triclinic Ge₂O₈SiSn (No. 1), 2/2 superlattice / DFT-PBEsol / average bond length from Sn to its 4 closest atoms 1.946 Å